Simulation summary

Task: estimate the r²SCAN result for an O atom (bonded to 1 Ga and 2 Zn; 3.81 Å from the defect) at an O vacancy (charge +2; the missing O was bonded to 4 Zn; nearest metals Zn at 2.1 Å, Zn at 2.4 Å, Zn at 2.5 Å, Zn at 2.9 Å and Ga at 3.0 Å) in amorphous oxide of Ga and Zn in the atomic ratio 1:2 (remark: not checked against measurements; a learned potential made the glass; includes a lasting rearrangement of the glass; without the cell's charged background, about 0.2 eV higher per unit of positive charge; with the core hole its sign may differ).
Answer: O 1s binding energy shift without final-state effects, relative to the O average in the defect-free film -0.45 eV and O 1s BE shift (initial state only, same atom, defective minus pristine) -0.07 eV

Task: estimate the r²SCAN result for an O atom (neighbours Zn at 1.90 Å (which has 4 O), Zn at 2.01 Å (4 O), In at 2.09 Å (5 O), In at 2.12 Å (6 O); 3.67 Å from the defect) at an O vacancy holding one H (charge +1; as H on metal; the missing O was bonded to 2 Ga and 2 Zn; nearest metals Zn at 1.7 Å, Ga at 1.7 Å, Ga at 2.3 Å, Zn at 2.6 Å and Zn at 3.6 Å) in amorphous InGaZnO4 (remark: not checked against measurements; a learned potential made the glass; without the cell's charged background, about 0.2 eV higher per unit of positive charge; with the core hole its sign may differ).
Answer: O 1s binding energy shift without final-state effects, relative to the O average in the defect-free film -0.25 eV and O 1s BE shift (initial state only, same atom, defective minus pristine) -0.31 eV